compound & case & theory & remark & result \\
\hline
a-In–Ga–Zn–O with cation ratio In:Ga:Zn = 2:1:3 & In atom (bonded to 5 O at 2.07 to 2.24 Å), pristine structure from quench run 4 & r²SCAN with semicore states & such values missed their lab check, which had only other elements; a learned potential made the glass & quadrupole coupling C_Q of ¹¹⁵In 273 MHz \\
a-In2O3 & In atom (bonded to 5 O at 2.00 to 2.33 Å), pristine structure from quench run 5 & r²SCAN with semicore states & such values missed their lab check, which had only other elements; a learned potential made the glass & quadrupole coupling C_Q of ¹¹⁵In -256 MHz \\
a-In–Ga–Zn–O with cation ratio In:Ga:Zn = 1:3:6 & In atom (neighbours O at 2.06, 2.07, 2.15, 2.17 and 2.62 Å; nearest metal Ga at 2.93 Å; 2.51 Å from the defect) at an O vacancy (charge +2; the missing O was bonded to 1 In, 1 Ga and 2 Zn; nearest metals Ga at 2.2 Å, Zn at 2.2 Å, Zn at 2.3 Å, In at 2.5 Å and Zn at 2.9 Å) & r2SCAN meta-GGA & such values missed their lab check, which had only other elements; a learned potential made the glass & quadrupole coupling C_Q of ¹¹⁵In -310 MHz; field-gradient asymmetry η 0.08 \\
amorphous indium gallium oxide with an atomic In:Ga ratio of 2:1 & In atom (bonded to 5 O; 2.89 Å from the defect) at interstitial H (charge -1; as a hydroxyl; nearest metals In at 2.8 Å, In at 2.9 Å, Ga at 2.9 Å, In at 3.0 Å and In at 3.1 Å) & HSE06 on r²SCAN geometries & such values missed their lab check, which had only other elements; a learned potential made the glass; metals trap two of the electrons, and in HSE06 such forms are almost never as stable as charge +1; includes a lasting rearrangement of the glass & quadrupole coupling C_Q of ¹¹⁵In -216 MHz \\
amorphous In-Ga-Zn oxide (In:Ga:Zn = 2:3:1) & In atom (bonded to 5 O; 4.00 Å from the defect) at interstitial H (charge -1; as H on metal; nearest metals Ga at 1.9 Å, Ga at 2.0 Å, In at 2.0 Å, Zn at 2.6 Å and In at 3.3 Å) & LAK on r²SCAN geometries & such values missed their lab check, which had only other elements; a learned potential made the glass; usually not the lowest form at this charge & quadrupole coupling C_Q of ¹¹⁵In 107 MHz \\
amorphous indium zinc oxide with an atomic In:Zn ratio of 2:1 & In atom (bonded to 4 O; to 5 O without the defect; 2.37 Å from the defect) at an O vacancy (charge +2; the missing O was bonded to 4 In and 1 Zn; nearest metals Zn at 2.3 Å, In at 2.4 Å, In at 2.4 Å, In at 2.5 Å and In at 2.8 Å) & r2SCAN meta-GGA & such values missed their lab check, which had only other elements; a learned potential made the glass; includes a lasting rearrangement of the glass; the sign means little, as η is near 1 & quadrupole coupling C_Q of ¹¹⁵In 276 MHz; field-gradient asymmetry η 0.97 \\
reduced-density amorphous InGaZnO4 (ρ = 5.24 g cm⁻³) & In atom (bonded to 5 O; 3.12 Å from the defect) at an O vacancy with one H 2.8 Å away (charge -1; as H on metal; the missing O was bonded to 2 Ga and 2 Zn; the metals nearest to the vacant site are Ga at 1.5 Å, Ga at 1.6 Å, Zn at 2.5 Å, Zn at 2.8 Å and Ga at 3.6 Å) & r2SCAN meta-GGA & such values missed their lab check, which had only other elements; a learned potential made the glass; metals trap two of the electrons, and in HSE06 such forms are almost never as stable as charge +1 & quadrupole coupling C_Q of ¹¹⁵In -205 MHz; field-gradient asymmetry η 0.38 \\
amorphous In-Zn oxide (In:Zn = 1:1) & In atom (bonded to 5 O; 2.76 Å from the defect) at an O vacancy (charge +2; the missing O was bonded to 4 In; nearest metals In at 2.2 Å, In at 2.3 Å, In at 2.4 Å, In at 2.8 Å and Zn at 3.2 Å) & LAK on r²SCAN geometries & such values missed their lab check, which had only other elements; a learned potential made the glass; the sign means little, as η is near 1 & quadrupole coupling C_Q of ¹¹⁵In 248 MHz \\
amorphous indium gallium oxide with an atomic In:Ga ratio of 1:1 & In atom (bonded to 6 O; 3.24 Å from the defect) at interstitial H (charge -1; as a hydroxyl; nearest metals Ga at 2.4 Å, In at 2.5 Å, In at 2.6 Å, Ga at 3.1 Å and In at 3.2 Å) & LAK on r²SCAN geometries & such values missed their lab check, which had only other elements; a learned potential made the glass; metals trap two of the electrons, and in HSE06 such forms are almost never as stable as charge +1; includes a lasting rearrangement of the glass & quadrupole coupling C_Q of ¹¹⁵In 296 MHz \\
amorphous In-Ga-Zn oxide (In:Ga:Zn = 1:2:1) & In atom (bonded to 5 O; 3.59 Å from the defect) at an O vacancy holding two H (charge 0; as two H on metals; the missing O was bonded to 2 Ga and 1 Zn; nearest metals Ga at 1.7 Å, Zn at 2.6 Å, Ga at 2.6 Å, Ga at 3.1 Å and Ga at 3.1 Å) & HSE06 on r²SCAN geometries & such values missed their lab check, which had only other elements; a learned potential made the glass; includes a lasting rearrangement of the glass & quadrupole coupling C_Q of ¹¹⁵In -119 MHz \\
a-In–Ga–Zn–O with cation ratio In:Ga:Zn = 4:1:1 & In atom (bonded to 5 O; 3.87 Å from the defect) at an O vacancy holding two H (charge 0; as two H on metals; the missing O was bonded to 4 In; nearest metals In at 2.1 Å, In at 2.2 Å, In at 2.3 Å, In at 2.4 Å and Ga at 3.2 Å) & HSE06 on r²SCAN geometries & such values missed their lab check, which had only other elements; a learned potential made the glass & quadrupole coupling C_Q of ¹¹⁵In -205 MHz \\
amorphous In-Ga oxide (In:Ga = 1:2) & In atom (with a share of the trapped electrons; neighbours O at 2.11, 2.32, 2.35, 2.39 and 2.44 Å; nearest metal In at 2.86 Å; 2.84 Å from the defect) at interstitial H (charge -1; as a hydroxyl; nearest metals Ga at 2.5 Å, Ga at 2.5 Å, Ga at 2.5 Å, Ga at 2.6 Å and In at 2.8 Å) & HSE06 on r²SCAN geometries & such values missed their lab check, which had only other elements; a learned potential made the glass; metals trap two of the electrons, and in HSE06 such forms are almost never as stable as charge +1; includes a lasting rearrangement of the glass & quadrupole coupling C_Q of ¹¹⁵In -361 MHz; field-gradient asymmetry η 0.38 \\